Computed values

Compound & System & Theory & Lateral strain ε$_{lat}$ (in-plane) [%] \\
\hline
SnGeSe$_{2}$ & two-dimensional crystal, uniaxially strained in-plane by +0.8%, normal to a shortest lattice vector & GGA-PBEsol & -0.408 \\